When the gas-phase dissociative electron attachment e⁻ + Pt(vtms)(CO)2 → Pt(CO)2⁻ + SiMe3(vinyl) (vtms: vinyltrimethylsilane) is calculated with PBE0-D3(BJ)//ωB97X-D3(BJ) (remark: not checked against measurements), the thermochemical threshold at 0 K is 0.34 eV.

We ran PBE0-D3(BJ)//ωB97X-D3(BJ) on the gas-phase ion-pair formation e⁻ + Ti(NCO)(NMe2)3 → Ti(NCO)(NMe2)2⁻ + NMe2⁺ (rearranged) + e⁻ (remark: not checked against measurements) and found that its thermochemical threshold at 0 K is 8.48 eV.

When the gas-phase dissociative electron attachment e⁻ + YCp2(SH) → YCp(SH)⁻ + Cp is calculated with ωB97M-V//ωB97X-D3(BJ) (remark: not checked against measurements), the thermochemical threshold at 0 K is 3.87 eV.

When the gas-phase dissociative electron attachment e⁻ + NbF4(OtBu) → NbF3(OtBu) + F⁻ is calculated with PBE0-D3(BJ)//ωB97X-D3(BJ) (remark: not checked against measurements), the thermochemical threshold at 0 K is 2.07 eV.

When the gas-phase dissociative electron attachment e⁻ + Pd(MeCp)(allyl) → Pd(allyl)⁻ (rearranged) + MeCp is calculated with ωB97M-V//ωB97X-D3(BJ) (remark: not checked against measurements), the thermochemical threshold at 0 K is 2.18 eV.

When the gas-phase dissociative electron attachment e⁻ + Ge(NHMe)(NEtMe) → Ge(NEtMe) + NHMe⁻ is calculated with CCSD(T)//ωB97X-D3(BJ) (remark: not checked against measurements), the thermochemical threshold at 0 K is 2.89 eV.

When the gas-phase dissociative ionization e⁻ + Sc(NMe2)2(OH) → Sc(NMe2)(OH)⁺ + NMe2 + 2 e⁻ is calculated with ωB97M-V//ωB97X-D3(BJ) (remark: not checked against measurements), the thermochemical threshold at 0 K is 9.25 eV.

When the gas-phase dissociative ionization e⁻ + Sn(iPr)(NMe2)2 → Sn(iPr)(NMe2) + NMe2⁺ (rearranged) + 2 e⁻ is calculated with B2GP-PLYP-D3(BJ)//ωB97X-D3(BJ) (remark: not checked against measurements), the thermochemical threshold at 0 K is 6.82 eV.

We ran B2GP-PLYP-D3(BJ)//ωB97X-D3(BJ) on the gas-phase dissociative ionization e⁻ + LaCp2(SiH3) → LaCp2 + SiH3⁺ + 2 e⁻ (remark: not checked against measurements) and found that its thermochemical threshold at 0 K is 10.65 eV.

When the gas-phase dissociative ionization e⁻ + WO2H(OiPr) → WO2(OiPr) + H⁺ + 2 e⁻ is calculated with CCSD(T)//ωB97X-D3(BJ) (remark: not checked against measurements; some of this molecule's thresholds have a large triples correction), the thermochemical threshold at 0 K is 17.06 eV.

When the gas-phase dissociative electron attachment e⁻ + MnCp(CO)2(PH3) → MnCp(CO)2⁻ + PH3 is calculated with PBE0-D3(BJ)//ωB97X-D3(BJ) (remark: not checked against measurements; the double hybrid and the other functionals disagree), the thermochemical threshold at 0 K is 0.14 eV.

When the gas-phase ion-pair formation e⁻ + TiCl3(Me-amd) → TiCl3⁻ + Me-amd⁺ (rearranged) + e⁻ (Me-amd: N,N'-dimethylacetamidinato) is calculated with r2SCAN-D4//ωB97X-D3(BJ) (remark: not checked against measurements), the thermochemical threshold at 0 K is 10.06 eV.

We ran CCSD(T)//ωB97X-D3(BJ) on the gas-phase ion-pair formation e⁻ + Mo(NtBu)(OH) → Mo(OH)⁻ + NtBu⁺ (rearranged) + e⁻ (remark: not checked against measurements; some of this molecule's thresholds have a large triples correction) and found that its thermochemical threshold at 0 K is 10.54 eV.

We ran PBE0-D3(BJ)//ωB97X-D3(BJ) on the gas-phase dissociative electron attachment e⁻ + W(CO)4(NMe3) → W(CO)4⁻ + NMe3 (remark: not checked against measurements) and found that its thermochemical threshold at 0 K is -0.30 eV.

When the gas-phase dissociative ionization e⁻ + Hf(NHMe)(NMe2)3 → Hf(NHMe)(NMe2)2 + NMe2⁺ (rearranged) + 2 e⁻ is calculated with PBE0-D3(BJ)//ωB97X-D3(BJ) (remark: not checked against measurements), the thermochemical threshold at 0 K is 9.79 eV.

We ran PBE0-D3(BJ)//ωB97X-D3(BJ) on the gas-phase dissociative ionization e⁻ + Hf(NMe2)2(OEt) → Hf(NMe2)(OEt) + NMe2⁺ (rearranged) + 2 e⁻ (remark: not checked against measurements) and found that its thermochemical threshold at 0 K is 9.64 eV.